Calculated properties

ZrGeSi4O12 (C222)
functional: r2SCAN
remark: doubtful: the cell and its end members may not have kept one structure
mixing energy relative to ZrSi2O6 and GeSi2O6 in the C222 structure: 9.570 meV atom⁻¹